compound  case  method  mean interatomic distance from Ge to the ligand's alcoholic O [Å]  mean length of the Ge–O bonds to the ligand's carboxyl donors [Å]  average Ge–O distance to the hydroxo ligands [Å]  number of H-bonds donated to outer-shell waters  nHB accepted from outer-shell waters
aqueous [Ge(C2H2O3)(OH)4]²⁻  octahedral, singlet, ligand bound by 1 alcohol O and 1 carboxyl O; ligand, in any protonation state: glycolate  B3LYP-D4/C-PCM with 12 explicit outer waters  1.927  2.050  1.885  4  11